- Ni2Pd5 in I4/mmm, (001) slab, Pd termination above Pd, Pd, Pd and Ni: r2SCAN workfunction 5.1 eV
- Sc6Ga2O in Fm-3m, (100) surface, ending in Sc2Ga2 over Sc4O and, on the other side, ending in Sc4O over Sc2Ga2: r2SCAN average surface energy 1.24 J m-2, average of the principal surface stresses (mean of both faces, tension positive) 1.9 N/m
- BaTi0.619Sn0.381O3 in Pm-3m, random alloy: r2SCAN mean separation between nearest-neighbor titanium and oxygen atoms 2.01 angstrom, mean separation between nearest-neighbor tin and oxygen atoms 2.07 angstrom
- CaZrV2O8 in I-4m2, Ca monovacancy (v_Ca): HSE06 (3+/4+) thermodynamic transition level above the valence band edge 1.20 eV, (3+/4+) thermodynamic transition level below the conduction band edge 2.78 eV, (2−/0) thermodynamic transition level above the valence band edge 1.67 eV, (2−/0) thermodynamic transition level below the conduction band edge 2.31 eV
- orthorhombic antimony(III) selenide, B-on-Sb substitution (B_Sb), Wyckoff 4c, x = 0.03, y = 0.25, z = 0.17, in the chemical potential limit that most favors the defect: r2SCAN+rVV10 with HSE06 band edges (remark: further charges may be stable) charge-state 0 formation energy (EF at the VB maximum) 0.90 eV, charge-state -1 formation energy (EF at the VB maximum) 2.48 eV, charge-state -2 formation energy (EF at the VB maximum) 3.27 eV
- zinc-blende ZnSe in F-43m, Cl on Se's site next to a vacancy of Se: r2SCAN (remark: the host may rearrange around Cl_Se–v_Se(+1)) (+/3+) thermodynamic transition level above the valence band edge 0.53 eV
- gallium(III) arsenide (GaAs), H interstitial next to a Zn-on-Ga substitution (H_i–Zn_Ga): HSE06 (remark: shallow levels aren't counted) sole stable charge state q 0 e
- Ge2Sb2S5 in P-3m1, (0001) slab, S termination above Ge: r2SCAN+rVV10 cleavage energy 17.6 meV Å⁻², direction-averaged surface stress (tensile positive) 0.2 N/m